Simulation summary

WC gives tetragonal Zr-Ti-Co-Bi compound ZrTiCo2Bi2 in No. 115 a calculated direct gap E_g,dir of 0.973 eV. PBE predicts that orthorhombic tantalum niobium phosphide (TaNbP2) in No. 44 has an enthalpy of formation of -1.01 eV per atom. PBEsol predicts that tetragonal aluminum antimonide in No. 123 (constrained to the SnSb lattice) has an electronic DOS in a window of about ±0.2 eV centered on the Fermi energy of 0.514 states/eV per atom. PBE gives trigonal Ni7Ge2Si2 in No. 156 (remark: doubtful: it includes the strain energy of another functional's geometry) an enthalpy of formation of -0.30 eV per atom.